DFT results

## N at the Σ11 (332)[1-10] symmetric tilt grain boundary in bcc Mo, one solute atom per 0.93 nm²
r²SCAN results
remark: not checked against measurements
free-surface segregation energy of an interstitial solute in bulk molybdenum (Mo), solute at its post-cleavage position without relocation (negative if favourable): -2.15 eV

## oxidation of the Ge–Sn bond in the GeSn cluster model GeF3-SnH3 by HO2⁻ in water, 3 further explicit waters, etchant at 1 mol/L
r2SCAN-D4/SMD//B3LYP-D4 results
remark: this method missed its lab check
Gibbs free energy of the reactant complex relative to the separated reactants at 25 °C: 58.6 kJ mol⁻¹
ΔG(separated reactants → product complex) at 25 °C: -416.8 kJ mol⁻¹

## bare TiN(100) against amorphous SiO2 terminated by 4.1 OH per nm², initial uptake of bis(cyclopentadienyl)dihydridomolybdenum after the inhibitor acetylacetone (enol) (100 Pa; a layer with a one-molecule gap in each cell wherever it stays), precursor at 10 Pa
transition-state theory on r2SCAN+rVV10 (no better than guessing on published processes) results
remark: this method missed its lab check on sticking probabilities; first steps on ideal surfaces, not a film's selectivity; one patch of a glass that a learned potential made; the limits are for a further step that takes 1 s or no time; the slab has a lower form; this approach missed its lab check on selectivity; uptake on SiO2 may be too high; uptake on TiN(100) may be too low
lower-bound estimate of the decadic logarithm of the uptake-rate ratio of TiN(100) to SiO2 at 150 °C: -44.5
lower-bound estimate of the decadic logarithm of the uptake-rate ratio of TiN(100) to SiO2 at 250 °C: -32.2
lower-bound estimate of the decadic logarithm of the uptake-rate ratio of TiN(100) to SiO2 at 350 °C: -25.3
upper bound on log10(r_TiN(100)/r_SiO2) at 150 °C: -26.7
upper bound on log10(r_TiN(100)/r_SiO2) at 250 °C: -21.6
upper bound on log10(r_TiN(100)/r_SiO2) at 350 °C: -18.2

## the aqueous cleavage of the Si-N bond of Si(NH2)2(OH)-NH2 (a cluster model of silicon nitride) by water (helped by H3PO4), 3 further explicit waters, etchant at 1 mol/L, an alternative to the lowest path found, associative path
PBE0-D3(BJ)/SMD//B3LYP-D4 results
remark: this method missed its lab check; ωB97M-V's Si-N barriers are far below those from measured etch rates
Gibbs free energy barrier at 25 °C (largest rise from the reactants or any preceding minimum): 35.6 kJ mol⁻¹

## C2H6 adsorbed on amorphous Al2O3 with 7.2 OH per nm², coverage 0.90 per nm², intact
r2SCAN+rVV10 results
remark: one small patch, and a learned potential made the glass; the surface is metastable, as it has a lower form
energy cost of deforming the surface to its adsorbed geometry: 0.00 eV
ΔE_def of the adsorbate: 0.00 eV
E_int between the deformed adsorbate and surface: -0.33 eV
nonlocal correlation contribution to the adsorption energy (dispersion): -0.20 eV

## H impurity replacing O at the 180° DW on (100) in the polar o-phase (Pca2_1) of HfO2, with the tetragonal pattern reversed and the polar layers in register, charge +1, defect at (0.25, 0.75, 0.25) of the non-polar parent's cell, 3-fold O site, one defect per 51 Å² of wall
HSE06 on r2SCAN+rVV10 geometries results
remark: not checked against measurements; uncorrected for its images' field, which can attract the wall
absolute difference in defect energy between the two domains: 0.005 eV

## gas-phase DI channel e⁻ + SbOCl2 → 2e⁻ + SbOCl⁺ + Cl
r2SCAN-D4//ωB97X-D3(BJ) results
remark: not checked against measurements
thermochemical threshold Eth(0 K): 11.77 eV

## V_O with 2 added F near the a-Al2O3/a-SiO2 interface, 1.2 Å into the amorphous Al2O3 from interface 1
r²SCAN results
remark: one site in one model; shallow levels aren't counted; includes a wider rearrangement of the stack
lowest-formation-energy charge state across the whole amorphous Al2O3 band gap: 0.00 e

## β-Si3N4 (P63/m, #176), complex formed by a N-site vacancy and Mg replacing Si, on the N site with 3 Si neighbours at a mean 1.74 Å, net spin 1 μB at charge -2 and 0 μB at charge -3
DD-r2SCAN results
remark: the pair isn't bound at some charges
configuration-coordinate difference ΔQ between the q = -2 and q = -3 equilibrium geometries: 1.40 amu^½ Å
peak atomic displacement for the -2/-3 charge-state pair: 0.12 Å

## polar Pca2₁ phase of ZrO2 with 6.25 cat.% Ti, (111) film at +2% biaxial strain, one quasi-random Zr30Ti2O64 cell, uniform polarization reversal with the polar and spacer layers swapping roles
LDA results
remark: the same calculation in r2SCAN+rVV10 missed its lab check; real films switch at far lower fields
forward-switching intrinsic Ec, from the steepest gradient of the energy–polarization path: 6.9 MV/cm
ideal coercive field from the steepest point of the switching energy profile, backward: 6.9 MV/cm

## substitutional Br on the N site (Br_N) in freestanding monolayer h-BN
r2SCAN+rVV10 results
remark: not checked against measurements
formation energy when neutral (from solid Br and N2 gas): 5.41 eV

## Σ11 (332)[1-10] symmetric tilt grain boundary in rock-salt ZrN
r²SCAN results
remark: not checked against measurements; a lower structure may exist; the cut leaves faces that lie above the crystal's plain ones
work of separation of the interface: 3.71 J m⁻²